Calculated properties

* CoRuAl2 in Fm-3m: r²SCAN mean atomic volume 12 A^3/atom
* GdMg8Rh in P4/m: r²SCAN mean atomic volume 22 A^3/atom